DFT results

We ran DFT-HSE06 on IrRh2Si2 [C2/m] and found that its DOS within ~0.4 eV of EF is 0.187 states/eV per atom and its mixing energy relative to Ir3Si2 and Rh3Si2 in the P-3m1 structure is 9.562 meV per atom.

We ran AM05 on Ta5Pt [Cmmm] and found that its DOS within ~0.2 eV of EF is 0.698 states/eV per atom.